Computed values

formula & system & theory & remark & adiabatic ionisation potential (AIP) [eV] \\
\hline
gaseous BMe2(NEtMe) & name: (ethylmethylamino)dimethylborane & CCSD(T)//ωB97X-D3(BJ) & not checked against measurements & 8.42 \\
gaseous InCl(OiPr) & name: chloro(isopropoxo)indium & PBE0-D3(BJ)//ωB97X-D3(BJ) & not checked against measurements; the ion is at best metastable & 7.48 \\